DFT results

compound & space group & functional & remark & calculated energy band gap [eV] \\
\hline
Na2PrDyO4 & I-4m2 & HSE06 & 4f levels left out & 5.14 \\
Na$_3$NdSe$_6$Tm$_2$ & C2/m & HSE06 & 4f levels left out & 2.62 \\
CsH$_2$NaPd & I4mm & HSE06 & - & 0.81 \\
GeS$_4$Tl$_2$Zn & I$\bar{4}$2m & HSE06 & - & 1.24 \\
F$_4$KNaO$_2$W & P4/nmm & HSE06 & - & 4.07 \\
C$_8$H$_{19}$N$_2$O$_2$PS$_2$ & P$\bar{1}$ & HSE06 & - & 4.92 \\
VMnAs2 & Pnnm & HSE06 & - & 0.00 \\
Al$_2$As$_2$K$_2$O$_7$ & P$\bar{3}$m1 & r2SCAN & - & 4.81 \\
Ca$_2$Ge$_3$Pt$_4$ & Cmce & r2SCAN & - & 0.00 \\
Ag$_2$Cl$_6$Mo & P$\bar{1}$ & r2SCAN+U+rVV10 & - & 0.46 \\
Ac$_2$H$_4$Se & R$\bar{3}$m & r2SCAN & - & 3.18 \\
LaSe$_6$Y$_4$ & Cmcm & HSE06 & - & 0.00 \\
BiCaO$_3$ & R3 & HSE06 & - & 1.75 \\
AgGa$_2$PdSr & P4/nmm & r2SCAN & - & 0.00 \\
NPd$_2$Ta$_4$ & Fd$\bar{3}$m & r2SCAN & - & 0.00 \\
CaNi12P6 & R-3m & r2SCAN & - & 0.00 \\
TlIn5S7 & P21/m & r2SCAN & - & 0.97 \\
CuScSnS3 & P21/m & HSE06 & - & 1.58 \\
Rb2Tl2PbBr6 & C2/m & HSE06 & - & 3.68 \\
Cs$_6$MoP$_4$ & P6$_3$mc & HSE06 & - & 1.01 \\
Ag3Br5 & P-1 & HSE06 & - & 1.52 \\
Ba$_2$InO$_6$Sc & Fm$\bar{3}$m & HSE06 & - & 0.00 \\
HoTe3 & Cmcm & r2SCAN+rVV10 & 4f levels left out & 0.00 \\
NpO$_6$PbZr & P$\bar{3}$1c & HSE06 & - & 2.96 \\